Simulation summary

r2SCAN+U fit to orders run on RbAgNi2F6 in R32 finished: spin-wave bandwidth from exchange constants fitted to magnetic orderings = 59 meV, Curie–Weiss temperature ΘCW from exchange parameters fitted to magnetic orderings = -244 K, spin-wave speed c from a spin model fitted to the energies of magnetic orderings = 20.7 km s⁻¹, molecular-field Néel point (fit to ordered spin states) = 229 K
r2SCAN+U fit to orders run on monoclinic manganese(IV) oxide (MnO₂) in P2/m, monoclinic, transition: Curie finished: spin-wave bandwidth from exchange constants fitted to magnetic orderings = 39 meV, spin-wave stiffness D from energy mapping = 42 meV Å²
r2SCAN+U fit to orders run on rhombohedral nickel manganese oxide (Ni₄MnO₅) in R3̄m, rhombohedral finished: spin-wave bandwidth from exchange constants fitted to magnetic orderings = 120 meV, molecular-field Néel point (fit to ordered spin states) = 433 K
r2SCAN+U fit to orders run on orthorhombic lithium manganese dioxide finished: spin-wave bandwidth from exchange constants fitted to magnetic orderings = 45 meV, Curie–Weiss temperature ΘCW from exchange parameters fitted to magnetic orderings = -398 K, spin-wave speed c from a spin model fitted to the energies of magnetic orderings = 21.5 km s⁻¹, molecular-field Néel point (fit to ordered spin states) = 345 K
r2SCAN+U fit to orders run on monoclinic Fe₂OF₄ in Cc, monoclinic finished: spin-wave bandwidth from exchange constants fitted to magnetic orderings = 68 meV, Curie–Weiss temperature ΘCW from exchange parameters fitted to magnetic orderings = -762 K, spin-wave speed c from a spin model fitted to the energies of magnetic orderings = 20.3 km s⁻¹, molecular-field Néel point (fit to ordered spin states) = 575 K
r2SCAN+U+rVV10 fit to orders run on trigonal cesium iron chloride (Cs₃Fe₂Cl₉) in P3̄m1, trigonal finished: spin-wave bandwidth from exchange constants fitted to magnetic orderings = 21 meV, Curie–Weiss temperature ΘCW from exchange parameters fitted to magnetic orderings = -279 K, spin-wave speed c from a spin model fitted to the energies of magnetic orderings = 9.1 km s⁻¹
r2SCAN+U fit to orders run on orthorhombic iron hafnium fluoride (FeHfF₆) in Immm, orthorhombic finished: spin-wave bandwidth from exchange constants fitted to magnetic orderings = 1 meV, Curie–Weiss temperature ΘCW from exchange parameters fitted to magnetic orderings = -4 K, molecular-field Néel point (fit to ordered spin states) = 4 K
r2SCAN+U fit to orders run on orthorhombic barium nickel tetrafluoride (BaNiF₄) in Cmc2₁, orthorhombic finished: spin-wave bandwidth from exchange constants fitted to magnetic orderings = 31 meV, Curie–Weiss temperature ΘCW from exchange parameters fitted to magnetic orderings = -124 K, spin-wave speed c from a spin model fitted to the energies of magnetic orderings = 15.5 km s⁻¹, molecular-field Néel point (fit to ordered spin states) = 120 K
r2SCAN+U fit to orders run on orthorhombic rubidium iron fluoride (RbFeF₃) in Cmmm, orthorhombic finished: spin-wave bandwidth from exchange constants fitted to magnetic orderings = 18 meV, Curie–Weiss temperature ΘCW from exchange parameters fitted to magnetic orderings = -151 K, spin-wave speed c from a spin model fitted to the energies of magnetic orderings = 6.8 km s⁻¹, molecular-field Néel point (fit to ordered spin states) = 141 K; vs measured: RbFeF3 (Pm-3m): Curie-Weiss temperature -88 K
r2SCAN+U+rVV10 fit to orders run on tetragonal rubidium manganese bromide (Rb₃Mn₂Br₇) in I4/mmm, tetragonal finished: spin-wave bandwidth from exchange constants fitted to magnetic orderings = 10 meV, Curie–Weiss temperature ΘCW from exchange parameters fitted to magnetic orderings = -139 K, spin-wave speed c from a spin model fitted to the energies of magnetic orderings = 5.6 km s⁻¹
r2SCAN+U+rVV10 fit to orders run on tetragonal rubidium iron chloride (Rb₄Fe₃Cl₁₂) in I4/mmm, tetragonal finished: spin-wave bandwidth from exchange constants fitted to magnetic orderings = 67 meV, Curie–Weiss temperature ΘCW from exchange parameters fitted to magnetic orderings = -636 K, spin-wave speed c from a spin model fitted to the energies of magnetic orderings = 32.0 km s⁻¹
r2SCAN+U fit to orders run on CsMnCl4 in P21/c finished: spin-wave bandwidth from exchange constants fitted to magnetic orderings = 60 meV, Curie–Weiss temperature ΘCW from exchange parameters fitted to magnetic orderings = 219 K, spin-wave speed c from a spin model fitted to the energies of magnetic orderings = 3.3 km s⁻¹, molecular-field Néel point (fit to ordered spin states) = 239 K
r2SCAN+U+rVV10 fit to orders run on perovskite KVF3 in Pm-3m finished: spin-wave bandwidth from exchange constants fitted to magnetic orderings = 26 meV, Curie–Weiss temperature ΘCW from exchange parameters fitted to magnetic orderings = -153 K, spin-wave speed c from a spin model fitted to the energies of magnetic orderings = 9.4 km s⁻¹; vs measured: Curie-Weiss temperature -220 K (cubic perovskite, magnetic susceptibility)
r2SCAN+U fit to orders run on monoclinic titanium vanadium fluoride (TiVF₆) in P2₁/c, monoclinic finished: spin-wave bandwidth from exchange constants fitted to magnetic orderings = 58 meV, Curie–Weiss temperature ΘCW from exchange parameters fitted to magnetic orderings = 47 K, spin-wave stiffness D from energy mapping = 34 meV Å²